We ran r2SCAN on Ir2Mn6N in P4/mmm, #123 and found that its crystallographic density D_x is 10.36 g/cm^3, its cohesive energy is 4.71 eV/atom and its density of states at the Fermi energy is 0.386 per eV per atom.

We ran r2SCAN on Pd2RhV in Cmcm, #63 and found that its crystallographic density D_x is 10.82 g/cm^3, its energy relative to the most stable decomposition products is 56 meV atom⁻¹, its cohesive energy is 4.85 eV/atom and its density of states at the Fermi energy is 0.62 per eV per atom.

When MgNiS4 in P21/c, #14 is calculated with r2SCAN, the crystallographic density D_x is 3.41 g/cm^3, the energy relative to the most stable decomposition products is 26 meV atom⁻¹ and the cohesive energy is 3.78 eV/atom.

We ran r2SCAN on NbO4W in P21, #4 and found that its crystallographic density D_x is 8.24 g/cm^3, its energy relative to the most stable decomposition products is 52 meV atom⁻¹ and its cohesive energy is 6.72 eV/atom.